At the HSE06 level, monoclinic Fe3Pt8 (space group C2/m) shows a net moment of 1.2 μB/atom. At the r2SCAN+rVV10 level, trigonal CsRbMgCrH6 (space group P3m1) (collinear AFM, moments changing sign from one (10-11) plane to the next) shows a net moment of 0.0 μB/atom. At the HSE06 level, orthorhombic Mn3Co2PtCu2 (space group Fmm2) shows a net moment of 0.0 μB/atom. According to LDA, tetragonal FeNiPt6 (space group I4/mmm) has a net moment of 0.7 μB/atom. At the HISS level, Cr2OSeBr2 (space group Pmmn) (at 1 GPa) shows a net moment of 1.0 μB/atom. At the r²SCAN level, Fe3Co2Pt6Ni (space group Amm2) (at 1.5 GPa) shows a net moment of 1.4 μB/atom. According to r²SCAN, rhombohedral MnAl2TiO6 (space group R3) (under biaxial strain of +0.5% in the (0001) plane) (remark: not the ground state) has a net moment of 0.5 μB/atom. According to r²SCAN, monoclinic NiFe2Se4 (space group C2/m) (under biaxial strain of -0.75% in the (001) plane) has a net moment of 0.7 μB/atom. At the r²SCAN level, orthorhombic KCoNiF6 (space group Imma) shows a net moment of 0.2 μB/atom. According to optB88-vdW, hexagonal Co2AgCu2In (space group P-6m2) has a net moment of 0.5 μB/atom. At the EV93 level, orthorhombic VNbO4 (space group Cmm2) (parallel spin configuration) shows a net moment of 0.3 μB/atom. At the PBEsol level, rhombohedral Eu3SnSeTe3 (space group R3m) shows a net moment of 2.6 μB/atom. At the PBEsol level, cubic CeIr3B (space group Pm-3m) (-2.4% equibiaxial strain in (001), other strain components zero) shows a net moment of 0.0 μB/atom. According to HSEsol, trigonal RbCuAlF6 (space group P312) has a net moment of 0.1 μB/atom. According to r²SCAN, ScMn2Ga5 (space group I4/mmm) (spins alternating (100) planes) has a net moment of 0.0 μB/atom. According to PBEsol, hexagonal Sr3MnN3 (space group P63/m) (under biaxial strain of -1% in the (0001) plane) has a net moment of 0.2 μB/atom. At the r2SCAN+D3(BJ) level, trigonal FePtSe (space group P-3m1) shows a net moment of 1.0 μB/atom. At the LAK level, cubic Sr2YFeO6 (space group Fm-3m) shows a net moment of 0.3 μB/atom. According to r²SCAN, tetragonal Rb2TiBr5 (space group P4/mmm) has a net moment of 0.1 μB/atom. At the PBEsol level, CrPd2Ag (space group P4/mmm) (at 16 GPa) shows a net moment of 0.8 μB/atom. According to PBEsol+SOC, trigonal PtCoNi (space group P3m1) has a net moment of 0.9 μB/atom. According to PBEsol, cubic Ba2RuZnO6 (space group Fm-3m) (remark: not the ground state) has a net moment of 0.2 μB/atom. At the LDA level, VHf2SeS5 (space group Cm) shows a net moment of 0.1 μB/atom. At the PBEsol+U level, tetragonal PbVO2H (space group P4/mmm) shows a net moment of 0.0 μB/atom.